Q: What does CHGNet 0.3.0 (machine-learned potential) give for HfO8Ti2Zr (C222, orthorhombic) ((100)-plane biaxial strain: -1%)?
A: The cell volume per atom is 13.0 A^3/atom.

Q: What does PBE+D3 give for GaInSeTe (P-6m2, hexagonal) (under uniaxial strain of +2.4% in the [11-20] direction)?
A: The cell volume per atom is 31.3 A^3/atom.

Q: What does PET-MAD-S 1.6 (machine-learned potential) give for O2PdSr (P4/mmm, tetragonal) ((100)-plane biaxial strain: -1%)?
A: The cell volume per atom is 13.9 A^3/atom.

Q: What does GFN1-xTB (tight binding) give for ordered AlP0.8As0.2 (I-4m2, tetragonal)?
A: The bulk modulus is 69 GPa.